Computed values

crystal & case & functional & remark & shortest bond from adsorbate C to surface Pt [angstrom] & shortest bond from adsorbate C to surface O [angstrom] & largest-magnitude change in C-O bond length on adsorption (signed) [angstrom] \\
\hline
CO on Pt(111) bearing a (2×2) quarter layer of O at fcc sites & adsorbed without dissociation, 0.94/nm² & r2SCAN+rVV10 & at best metastable, as a reacted form is lower in r2SCAN+rVV10; a bond of the surface opens & 2.07 & 1.28 & 0.068 \\